{"compound": "ordered Ba₀.₅Ca₂.₅Mg₂", "space_group": "P4/mmm", "method": "r²SCAN", "width of hyperbolic range [eV]": 0.00, "mean interband ε2 from 800 to 2500 nm": 20}
{"compound": "SrNi₂Si", "space_group": "Pmmn", "method": "r²SCAN", "width of hyperbolic range [eV]": 0.32, "mean interband ε2 from 800 to 2500 nm": 19}